Calculated properties

## substitutional gold on an titanium site in a-TiB<sub>2</sub>, averaged over sites
r2SCAN results
remark: not checked against measurements; a learned potential made the glass; other atoms move most in some hops; some hops don't start from their lowest state; some hops end in hardly any well; sites were chosen for an easy hop of the host's atom
migration barrier into a neighboring Ti vacancy: 0.83 eV